Ga impurity at the bcc-Mo Σ13(431)[-111] STGB, solute on the Mo site 2.3 Å away from the interface plane, boundary area of 1.01 nm² per solute atom by r2SCAN meta-GGA (remark: this method missed its lab check) -> solute segregation energy, referenced to a substitutional site in bulk Mo (negative values favour segregation) -0.14 eV